According to r2SCAN+rVV10, monoclinic Y$_5$ScN$_6$ (space group No. 12) has a net magnetization of 0.00 μB per atom. At the r²SCAN level, tetragonal YB$_4$ (space group No. 127) shows a net magnetization of 0.00 μB per atom. According to revTPSS, Ti5Rh6Ge (space group P2/m) has a net magnetization of 0.00 μB per atom. According to r2SCAN+U+rVV10, inverse spinel MgFe$_2$O$_4$ (space group No. 74) has a net magnetization of 0.00 μB per atom. Experimentally, MgFe2O4 (spinel, Fd-3m) has a saturation moment per atom of 0.157 μB. According to HSE, trigonal CaZn$_2$N$_2$ (space group No. 164) has a net magnetization of 0.00 μB per atom. At the GGA-PBEsol level, Y4Ge3 (space group I-43d) shows a net magnetization of 0.00 μB per atom. According to r2SCAN+rVV10, Mg8Cd16Zn7MoSe32 (space group C2) (remark: the magnetic order is undecided) has a net magnetization of 0.06 μB per atom. At the r²SCAN level, monoclinic Ba$_4$Sn$_2$O (space group No. 11) shows a net magnetization of 0.00 μB per atom. According to r2SCANh, monoclinic Pb$_{16}$ThTi$_7$O$_{32}$ (space group No. 8) has a net magnetization of 0.00 μB per atom. At the r²SCAN level, monoclinic TaPd$_7$ (space group No. 12) shows a net magnetization of 0.00 μB per atom. At the r2SCAN+rVV10 level, Mg4RuIn8Sn3As16 (space group I-4m2) shows a net magnetization of 0.00 μB per atom. According to HSE, orthorhombic Ca$_3$Ti$_2$O$_7$ (space group No. 36) has a net magnetization of 0.00 μB per atom.